| crystal | system | theory | remark | result |
|---|---|---|---|---|
| pair of neutral P and Ba atoms in vacuum | lowest electronic state found, spin-unrestricted | scalar-relativistic r²SCAN | - | expectation value of S² (1.2 Å apart) 0.75; expectation value of S² (1.3 Å apart) 0.75; expectation value of S² (1.4 Å apart) 0.75; expectation value of S² (1.5 Å apart) 0.75; expectation value of S² (1.6 Å apart) 0.75; expectation value of S² (1.8 Å apart) 0.75 |
| added chlorine atom in amorphous Ti35Si22N43 | in one cell, at the highest saddle of the easiest endless path, with nearby atoms Ti 2.28, Si 2.48, Ti 2.53, N 2.55, N 2.60, Ti 2.63, Ti 2.68 Å away, without zero-point energy | PBEsol on rescaled r²SCAN geometries | not checked against measurements; for H in metallic glasses such barriers are mostly above the measured ones; a learned potential made the glass | activation energy of permeation (per atom, from Cl2 gas) 1.69 eV |
| O vacancy near the interface of amorphous Al2O3 on bixbyite In2O3(001) | 5.2 Å into the amorphous Al2O3 from interface 1, total charge 0, reaction: the O vacancy + H2 → 2 H on its cations | hybrid DFT (HSE06) | one path at one site in one model; not checked against measurements | forward barrier 0.80 eV; reverse barrier 2.25 eV; reaction energy (final less initial state) -1.45 eV |
| the gas-phase ion-pair formation e⁻ + GaCl(PH3) → GaCl⁻ + PH3⁺ + e⁻ | - | PBE0-D3(BJ)//ωB97X-D3(BJ) | not checked against measurements | thermochemical threshold energy at 0 K 9.64 eV |